Simulation summary

Q: What does HSE06 hybrid DFT give for a ScPtNiSn(110) slab [F-43m, no. 216] (4.5 Å thick film)?
A: The workfunction is 3.81 eV.

Task: estimate the DFT-LDA result for a Zr5Ru4Ni(110) slab [P4/mmm, no. 123] (9.1 Å thick film).
Answer: workfunction 3.88 eV

Task: estimate the HSE06 hybrid DFT result for a (001) film of Hf2O (about 8 Å thick, with Zr for the outermost Hf).
Answer: workfunction 3.17 eV

Task: estimate the HSE06 hybrid DFT result for the (100) surface of Ru3RhAl4 [I4/mmm] (10.5 Å film).
Answer: workfunction 4.82 eV

Q: What does r2SCAN meta-GGA give for a Ti4ZnGeC2(11-20) slab [P-6m2, no. 187] (4.6 Å thick film)?
A: The workfunction is 3.47 eV.

Q: What does r2SCAN meta-GGA give for a Hf2Ti2N3(001) slab [C2/m, no. 12] (5.1 Å thick film)?
A: The workfunction is 3.59 eV.

Task: estimate the r2SCAN+rVV10 result for the (111) surface of AuGa2 [Fm-3m] (3.5 Å film) (remark: doubtful).
Answer: workfunction 4.31 eV

Task: estimate the HSE06 hybrid DFT result for a TiNbNi2Zn2(10-10) slab [P-3m1, no. 164] (14.7 Å thick film).
Answer: workfunction 4.73 eV

Task: estimate the r2SCAN meta-GGA result for a CoPdNi2(11-20) slab [R3m, no. 160] (6.4 Å thick film).
Answer: workfunction 4.46 eV

Q: What does DFT (PBEsol) give for a PtAu5Ag4(110) slab [P4/mmm, no. 123] (8.1 Å thick film)?
A: The workfunction is 4.91 eV.

Task: estimate the SG4 result for the (110) surface of TiRu3RhAl3 [P4mm] (10.6 Å film).
Answer: workfunction 4.62 eV

Task: estimate the v2-sregTM result for the (010) surface of NbPtGe [Pnma] (9.8 Å film).
Answer: workfunction 4.57 eV

Q: What does rev-vdW-DF2 give for a Mg2Hf2Pt3(10-11) slab [R-3m, no. 166] (11.7 Å thick film)?
A: The workfunction is 3.46 eV.

Task: estimate the HSE06 hybrid DFT result for a La2ZnSi(010) slab [P21/m, no. 11] (10.3 Å thick film).
Answer: workfunction 2.84 eV

Q: What does r2SCAN meta-GGA give for a Hf5Bi4(001) slab [I4/m, no. 87] (7.6 Å thick film)?
A: The workfunction is 4.27 eV.

Task: estimate the HSE06 hybrid DFT result for a Hf2Ni2Zn3(100) slab [C2/m, no. 12] (4.1 Å thick film).
Answer: workfunction 3.61 eV

Task: estimate the DFT (PBEsol) result for an YIr2O6(11-20) slab [P-31m, no. 162] (10.4 Å thick film) (remark: not the ground state; doubtful).
Answer: workfunction 5.49 eV

Q: What does r2SCAN meta-GGA give for a BaIr(11-20) slab [P63/mmc, no. 194] (10.5 Å thick film)?
A: The workfunction is 2.39 eV.

Task: estimate the HSE06 hybrid DFT result for an YAgCu(110) slab [I4mm, no. 107] (12.5 Å thick film).
Answer: workfunction 3.49 eV

Task: estimate the HSE06 hybrid DFT result for the (100) surface of Sc5Si2Te2 [Cmce] (14.2 Å film).
Answer: workfunction 3.65 eV

Q: What does r2SCAN meta-GGA give for an Ag5Cu4(101) slab [I4/mmm, no. 139] (11.3 Å thick film)?
A: The workfunction is 4.21 eV.

Task: estimate the HSE06 hybrid DFT result for a Ca4AuSnN2(010) slab [Amm2, no. 38] (5.2 Å thick film).
Answer: workfunction 3.04 eV

Q: What does HSE06 hybrid DFT give for a LaN2(010) slab [C2/c, no. 15] (8.2 Å thick film)?
A: The workfunction is 2.35 eV.

Q: What does HSEsol give for an YNi2CuGa4(11-20) slab [R-3m, no. 166] (10.1 Å thick film)?
A: The workfunction is 4.34 eV.

Task: estimate the r2SCAN meta-GGA result for the (110) surface of CoPt2Pd2 [I4/mmm] (7.6 Å film).
Answer: workfunction 5.13 eV

Task: estimate the HSE06 hybrid DFT result for a ScTi3(001) slab [Pmmn, no. 59] (5.2 Å thick film).
Answer: workfunction 3.20 eV

Task: estimate the MGGAC result for an Y2IrNi(010) slab [Amm2, no. 38] (5.8 Å thick film).
Answer: workfunction 3.74 eV

Task: estimate the HSE12s result for a CoCuSn2(11-20) slab [P-6m2, no. 187] (8.0 Å thick film) (remark: doubtful).
Answer: workfunction 4.56 eV

Q: What does BLYP give for the (110) surface of IrNiSi [F-43m] (11.5 Å film)?
A: The workfunction is 4.69 eV.

Q: What does r2SCAN meta-GGA give for an Ir3RhIn4(100) slab [I4/mmm, no. 139] (9.1 Å thick film)?
A: The workfunction is 4.77 eV.

Task: estimate the DFT-LDA result for a sheet of GaAl3N3Sb [P3m1] (1 layer) (remark: doubtful: the differences between the cells may be largely numerical noise or rounding).
Answer: workfunction 4.83 eV

Task: estimate the HISS result for a W4Pt5Cu(110) slab [P4/mmm, no. 123] (7.7 Å thick film).
Answer: workfunction 4.84 eV